Calculated properties

- Pb3Sn2Se4Te (R3m): HSE06 calculated bandgap energy 0.38 eV
- AuTaO3 (R-3c): LDA+U calculated bandgap energy 0.63 eV
- ordered K₀.₇₅Rb₀.₂₅Br (#65): HSE06 calculated bandgap energy 5.42 eV
- SnS₂ (#227): r2SCAN+D3(BJ) calculated bandgap energy 1.49 eV; vs experiment: SnS2 (hexagonal, P-3m1): band gap = 2.22 eV (300 K)
- wurtzite BP, +2.25% (11-20) biaxial strain: GFN1-xTB (tight binding) calculated bandgap energy 2.22 eV; vs experiment: unstrained BP (zinc blende, F-43m): band gap = 2.02 eV (single crystal, 298 K, indirect, photo-emf at Au contact)
- B3 AlP, -1.5% (111) biaxial strain: HSE06 calculated bandgap energy 2.18 eV; vs experiment: unstrained AlP (zincblende, F-43m): band gap = 2.52 eV (300 K, indirect)
- CdPb₂S₃ (#71), -0.8% (001) biaxial strain: evGW0@r2SCAN calculated bandgap energy 1.17 eV
- CsLi₂As (#166): HSE06 calculated bandgap energy 1.20 eV